DFT results

- Al6Rh5Ru (space group Immm), (001) surface plane, 6.3 Å slab: HSE03 (remark: doubtful) density of states within about 0.2 eV of the Fermi level 0.292 states/eV per atom
- CrMo4V8 (space group C2/m), (100) surface plane, 8.5 Å slab: r2SCAN+rVV10 density of states within about 0.2 eV of the Fermi level 0.975 states/eV per atom
- Pd2Pt8Rh (space group C2/m), (100) surface plane, 20.3 Å slab: WC density of states within about 0.2 eV of the Fermi level 1.847 states/eV per atom
- AlCoCuTa (space group P4mm): r²SCAN density of states within about 0.2 eV of the Fermi level 0.575 states/eV per atom, mean Fermi velocity 3.787 10⁵ m/s
- AlMnV4 (space group P4/mmm), (110) surface plane, 4.2 Å slab: r²SCAN density of states within about 0.2 eV of the Fermi level 1.558 states/eV per atom
- HfNbS8Sn2 (space group Pm), nanosheet, 2-layer-thick film: LDA density of states within about 0.2 eV of the Fermi level 0.349 states/eV per atom
- VRu3 (space group Pm-3m): rMS-RPBEl density of states within about 0.2 eV of the Fermi level 1.137 states/eV per atom, mean Fermi velocity 4.482 10⁵ m/s
- Al2InPSb2 (space group P3m1): r2SCAN+SOC density of states within about 0.2 eV of the Fermi level 0.018 states/eV per atom